Calculated properties

bare copper (111) substrate, band of the Mo-Cl stretch of Cl bonded to Mo (one mode per cell) at the reacting site after the step MoO2Cl2 → MoO2Cl* + Cl*, 0.9 nm² cell; DFT (PBEsol) (remark: not checked against measurements; the product may have lower forms); absolute IR intensity A per cell (E-field perpendicular to the surface): 29 km/mol
Ti2AlN in P6_3/mmc, hexagonal, In_{Ti}; RPBE on r2SCAN geometries (remark: not checked against measurements); heat of solution of indium (references: bulk In and bulk Ti): 3.62 eV
non-crystalline In-Ga oxide of metal composition In:Ga = 1:2, Ga atom (bonded to 5 O; 3.49 Å from the defect) at an O vacancy holding one H (charge +1; as H on metal; the missing O was bonded to 2 In and 1 Ga; nearest metals Ga at 1.7 Å, In at 2.1 Å, In at 2.3 Å, Ga at 3.4 Å and Ga at 3.5 Å); LAK on r2SCAN geometries (remark: such values missed their lab check; a learned potential made the glass); ⁷¹Ga QCC (C_Q): 24.8 MHz
theta-Al2O3, V_{O}-Ga_{Al} pair, charge -1, spin 1/2, on the Al site with 4 O at a mean 1.77 Å and the O site with 3 Al at a mean 1.79 Å, about C1 symmetry, nucleus: Ga with 3 O at 1.91 to 1.99 Å and 1 Al at 2.42 Å, part of the defect, 3.11 Å from the atom with the most spin; PBEsol on HSE06 geometries; C_Q(⁶⁹Ga): -42.8 MHz; N↑ − N↓ in the atom's Voronoi cell: 0.164 electrons
bare α-quartz SiO2(0001), closed by siloxane bridges, band of the antisymmetric Si-O stretch of O bonded to two Si (one mode per cell) at the reacting site after the step SiMe3(NMe2) → SiMe3* + NMe2*, 1.4 nm² cell; r2SCAN+rVV10 (remark: such values missed their lab check in r2SCAN+rVV10; the product may have lower forms); harmonic vibrational wavenumber ν̃: 1093 cm^-1; harmonic frequency of the deuterated isotopologue (D replacing H): 1094 cm^-1
the aqueous equilibrium [Cd(C3H2O4)(H2O)6] + C3H2O4²⁻ ⇌ [Cd(C3H2O4)2(H2O)3]²⁻ + 3 H2O, ligand, in any protonation state: malonate; r2SCAN-D4/SMD//B3LYP-D4 with 12 explicit outer waters (remark: the same calculation in ωB97M-V/SMD missed its lab check; the method's mean absolute error on like measurements is 2.9 log units; a structure keeps a stray imaginary mode); log10 of the association constant at 25 °C: 0.4
Al3 Ni2 in P-3m1, #164, bismuth-for-aluminum substitution, energetically preferred site among the inequivalent ones; RPBE on r2SCAN geometries (remark: not checked against measurements); heat of solution of bismuth (references: bulk Bi and bulk Al): 1.96 eV
amorphous Ga-Zn oxide (Ga:Zn = 1:1), random O atom, defect-free; r2SCAN with half a core hole (remark: such values missed their lab check; a learned potential made the glass); ⟨E_onset⟩ of the O K edge (mean of 5 sites coordinated to 3 Ga, σ_abs = 0.25 Mb, broadening 1 eV, aligned to exp. ZnO peak): 532.89 eV; mean E_onset at the O K edge (12 sites bonded to 1 Ga + 2 Zn, threshold 0.25 Mb, broadening 1 eV, calibrated to expt. ZnO peak): 532.18 eV; mean E_onset at the O K edge (12 sites bonded to 1 Ga + 3 Zn, threshold 0.25 Mb, broadening 1 eV, calibrated to expt. ZnO peak): 532.42 eV; O K-edge XAS centroid (528–548 eV, 1 eV broadening, calibrated to the measured ZnO peak, averaged over 64 sites): 539.09 eV; O K-edge XANES centroid energy (min. of 64 sites, range 528–548 eV, broadening 1 eV, calibrated to the expt. ZnO peak): 538.48 eV; O K-edge absorption centroid (528–548 eV, 1 eV broadening, calibrated to the measured ZnO peak, maximum over 64 sites): 539.66 eV
protonolysis reaction PtF6 + HN(CH3)2 → Pt(N(CH3)2)F5 + HF in the gas phase; ωB97M-V//ωB97X-D3(BJ); Eckart tunnelling correction κ (triplet path, highest transition state, 100 °C): 1; Eckart tunnelling correction κ (triplet path, highest transition state, 200 °C): 1; Eckart tunnelling correction κ (triplet path, highest transition state, 300 °C): 1; Eckart tunnelling correction κ (triplet path, highest transition state, 400 °C): 1
a-HfO2-coated a-In2O3, In atom (bonded to 5 O at 2.13 to 2.23 Å; 4.7 Å from the defect's centre; 6.1 Å into the amorphous In2O3 from the other interface) at N on O's site with added H (charge +6; 4.6 Å into the amorphous In2O3 from the interface) in a stack; HSE06 ΔSCF (remark: atoms' shifts narrowly missed their lab check; one small model of the interface; includes a wider rearrangement of the stack; an unsure alignment; atoms move off their sites); ΔBE (In 3d, same atom, with defect minus without): 0.89 eV
rearranged, initially bare monoclinic ZrO2(001) surface at an adsorbed HF coverage of 5.6 nm⁻², 1.07 nm² cell; r2SCAN+rVV10 (remark: a rebuilt layer, which a real surface needn't reach; from a provisional projection); ⟨ICOHP⟩ of intact O–Zr back bonds, before modification, surface O sites taking up 1 added H: -6.71 eV; mean ICOHP per intact O–Zr back bond in the modified surface, surface O carrying 1 added H: -3.89 eV
diamond(100)-(2×1), with one F on each dimer atom, etch step (*C)2(*CF)CF + F(g) → (*C)(*CF)CF2 + *C• (F• breaking the C-C back bond), 1.01 nm² cell; transition-state theory on rev-vdW-DF2//r2SCAN+rVV10 (remark: r2SCAN+rVV10 missed its lab check on barriers; semilocal DFT tends to lower or remove radicals' barriers); log10 of the rate of passing over the activation barrier in s⁻¹ per available site, gas reactant at 1 Torr, 25 °C: -36.2; log10 of the rate of passing over the activation barrier in s⁻¹ per available site, gas reactant at 1 Torr, 250 °C: -19.1; log10 of the rate of passing over the activation barrier in s⁻¹ per available site, gas reactant at 1 Torr, 600 °C: -10.0; log10 of the rate coefficient in s⁻¹ for crossing the activation barrier from the adsorbed state, 25 °C: -30.3